| Compound | Symmetry | Case | Functional | Surface energy [J/m2] |
|---|---|---|---|---|
| MgLaNiAl | Cmc21, orthorhombic | (110) face, 11.9-Å-thick slab | r²SCAN | 1.28 |